Simulation summary

Task: estimate the PBEsol result for the band of the antisymmetric C-H stretch of CH3 bonded to N (the higher in wavenumber of 2 such; 4 modes per cell) at the reacting site after the step O-SiMe3* + SiH(NMe2)3 → O-SiH(NMe2)2* + SiMe3(NMe2) (earlier: SiMe3(NMe2) binds at O-H and loses NMe2 as HNMe2) on (101) surface of α-cristobalite SiO2 with 4.9 Q³ silanols/nm² (A_cell = 1.6 nm²) (remark: such values missed their lab check in r2SCAN+rVV10; the product may have lower forms).
Answer: intensity-weighted ⟨ν̃_harm⟩ 3027 1/cm